First-principles data

Within r2SCAN+U, MnNiAg<sub>2</sub>O<sub>4</sub> (space group #10) is found to have a conduction-band effective mass along b of 0.67 m0, an electron effective mass along a direction 4° from [10−1] of 1.4 m0 and an electron effective mass along a direction 8° from [101] of 1.6 m0.
Within r2SCAN+rVV10, MoO<sub>3</sub>Cl (space group #1) is found to have a conduction-band effective mass along b of 0.25 m0 and an electron effective mass along a of 0.35 m0.
Within r2SCAN+rVV10, Rb2PdI2Br2 (space group Pmm2) is found to have a conduction-band effective mass along b of 0.49 m0, an electron effective mass along the c axis of 0.54 m0 and an electron effective mass along a of 6.2 m0.
Within r2SCAN+rVV10, C8H8Br2N2OSTe (space group P-1) is found to have a m<sub>e</sub>* along [110] of 1.2 m0, an electron effective mass along a direction 12° from [1−10] of 8.8 m0 and an electron effective mass m<sub>e</sub>* at 4° from the (001) normal of 26 m0.
Within r2SCAN+rVV10, C<sub>6</sub>H<sub>9</sub>ClN<sub>4</sub>O<sub>5</sub> (space group #2) is found to have an electron effective mass along a direction 17° from [1−10] of 2.2 m0, an electron effective mass along a direction 17° from [111] of 9.4 m0 and an electron effective mass m<sub>e</sub>* at 16° from the (001) normal of 18 m0.
RbTiF5 (space group Imma) was studied in r²SCAN, where its electron effective mass along a equals 2.0 m0.
MnGdFrSe<sub>3</sub> (space group #63) was studied in r2SCAN+rVV10, where its electron effective mass along the c axis equals 2.0 m0, its electron effective mass along a equals 2.8 m0 and its conduction-band effective mass along b equals 28 m0.
YPbKBr<sub>6</sub> (space group #163) was studied in r2SCAN+rVV10, where its in-plane electron effective mass m*<sub>ab</sub> equals 7.2 m0 and its electron effective mass along the c axis equals 6.8 m0.
MoLi<sub>7</sub>O<sub>6</sub> (space group #1) was studied in r2SCAN+U, where its electron effective mass along a direction 7° from [10−1] equals 2.8 m0, its electron effective mass m* along a direction tilted 20° from the reciprocal axis a* equals 4.7 m0 and its effective electron mass along a direction 17° from [010] equals 14 m0.
Within r²SCAN, W<sub>3</sub>HfRb<sub>2</sub>O<sub>12</sub> (space group #166) is found to have an in-plane electron effective mass m*<sub>ab</sub> of 1.0 m0.
CrCaO<sub>2</sub>Br (space group #12) was studied in r2SCAN+U, where its electron effective mass along a direction 4° from [101] equals 2.2 m0, its conduction-band effective mass along b equals 4.8 m0 and its electron effective mass along a direction 10° from [10−1] equals 28 m0.
dicopper chloride trihydroxide (Cu<sub>2</sub>(OH)<sub>3</sub>Cl) (space group #14) was studied in r²SCAN, where its electron effective mass m* along a direction tilted 22° from the reciprocal axis a* equals 18 m0, its conduction-band effective mass along b equals 28 m0 and its electron effective mass along a direction 2° from [10−1] equals 33 m0.
K2PbS2 (space group P21/c) was studied in r2SCAN+rVV10, where its electron effective mass along the c axis equals 0.43 m0, its conduction-band effective mass along b equals 0.82 m0 and its conduction-band effective mass along the bc-plane normal equals 2.4 m0.
Within r2SCAN+rVV10, C<sub>15</sub>H<sub>10</sub>F<sub>3</sub>NO<sub>2</sub> (space group #4) is found to have a conduction-band effective mass at 2° from the c axis of 3.4 m0, a conduction-band effective mass along b of 8.9 m0 and an electron effective mass m* along a direction tilted 2° from the reciprocal axis a* of 24 m0.
Within r²SCAN, IrAcBa<sub>2</sub>O<sub>6</sub> (space group #12) is found to have a conduction-band effective mass along b of 2.9 m0, a conduction-band effective mass at 5° from the c axis of 5.2 m0 and an electron effective mass m* along a direction tilted 5° from the reciprocal axis a* of 8.7 m0.
BiFrS<sub>2</sub> (space group #166) was studied in r2SCAN+rVV10, where its in-plane electron effective mass m*<sub>ab</sub> equals 0.19 m0 and its electron effective mass along the c axis equals 1.2 m0.
Within r²SCAN, NZP-type BaTi<sub>4</sub>P<sub>6</sub>O<sub>24</sub> is found to have an in-plane electron effective mass m*<sub>ab</sub> of 26 m0 and an electron effective mass along the c axis of 13 m0.
Y<sub>2</sub>I<sub>2</sub>Cl (space group #12) was studied in r2SCAN+rVV10, where its conduction-band effective mass along b equals 0.94 m0 and its electron effective mass along the c axis equals 0.99 m0.
Within r2SCAN+rVV10, Ag<sub>3</sub>Dy<sub>2</sub>CsTe<sub>5</sub> (space group #63) is found to have an electron effective mass along a of 0.24 m0, an electron effective mass along the c axis of 1.5 m0 and a conduction-band effective mass along b of 2.1 m0.
Within r2SCAN+rVV10, C<sub>8</sub>H<sub>4</sub>FNO<sub>2</sub> (space group #14) is found to have an electron effective mass along a of 7.2 m0, an electron effective mass along the c axis of 21 m0 and a conduction-band effective mass along b of 24 m0.
Ruddlesden-Popper SrLa2Al2O7 (space group I4/mmm) was studied in r²SCAN, where its in-plane electron effective mass m*<sub>ab</sub> equals 0.72 m0 and its electron effective mass along the c axis equals 2.3 m0.
Cd<sub>2</sub>CsCl<sub>5</sub> (space group #63) was studied in r2SCAN+rVV10, where its electron effective mass along the c axis equals 0.42 m0, its electron effective mass along a equals 0.45 m0 and its conduction-band effective mass along b equals 0.59 m0.
Within r2SCAN+rVV10, PaCuTlSe<sub>3</sub> (space group #63) is found to have an electron effective mass along a of 2.5 m0, a conduction-band effective mass along b of 6.0 m0 and an electron effective mass along the c axis of 12 m0.
Within r²SCAN, Rb<sub>2</sub>TiB<sub>2</sub>O<sub>6</sub> (space group #166) is found to have an in-plane electron effective mass m*<sub>ab</sub> of 1.3 m0 and an electron effective mass along the c axis of 4.9 m0.
zirconium disulphide (ZrS<sub>2</sub>) (space group #87) was studied in r2SCAN+rVV10, where its in-plane electron effective mass m*<sub>ab</sub> equals 5.7 m0 and its electron effective mass along the c axis equals 0.35 m0.
Within r2SCAN+rVV10, Sr<sub>3</sub>Te<sub>2</sub>S (space group #139) is found to have an in-plane electron effective mass m*<sub>ab</sub> of 0.31 m0 and an electron effective mass along the c axis of 0.69 m0.
Within r²SCAN, Fe<sub>2</sub>Sr<sub>3</sub>N<sub>4</sub> (space group #52) is found to have a conduction-band effective mass along b of 9.7 m0, an electron effective mass along a of 14 m0 and an electron effective mass along the c axis of 25 m0.
Within r²SCAN, Be<sub>2</sub>BaK<sub>2</sub>H<sub>8</sub> (space group #166) is found to have an in-plane electron effective mass m*<sub>ab</sub> of 0.84 m0 and an electron effective mass along the c axis of 0.44 m0.
CeMgO8Pa2 (space group I-4m2) was studied in r²SCAN, where its in-plane electron effective mass m*<sub>ab</sub> equals 15 m0 and its electron effective mass along the c axis equals 35 m0.
Within r2SCAN+rVV10, UY<sub>2</sub>Rb<sub>2</sub>S<sub>6</sub> (space group #12) is found to have an electron effective mass along a of 16 m0 and a conduction-band effective mass along b of 28 m0.
Within r2SCAN+rVV10, C<sub>18</sub>H<sub>16</sub>N<sub>4</sub>O (space group #15) is found to have a conduction-band effective mass at 5° from the c axis of 8.1 m0 and an electron effective mass m* along a direction tilted 5° from the reciprocal axis a* of 38 m0.
Within r²SCAN, Ca<sub>4</sub>AsS<sub>2</sub>Cl (space group #139) is found to have an in-plane electron effective mass m*<sub>ab</sub> of 0.39 m0 and an electron effective mass along the c axis of 0.53 m0.